Q: What does HSE06 give for O vacancy with added F near the amorphous SiO2/amorphous InGaZnO4 interface (3.1 Å from interface 2 on the amorphous InGaZnO4 side) (remark: one site in one model; a lower structure may be missing; not checked against measurements)?
A: The binding energy (positive if bound) relative to interstitial F 5.1 Å into the amorphous InGaZnO4, Fermi level at the VBM of amorphous InGaZnO4 is -0.62 eV and the E_bind (> 0 if bound) relative to interstitial F 5.1 Å into amorphous InGaZnO4, E_F at mid-gap (a-InGaZnO4) is 2.00 eV.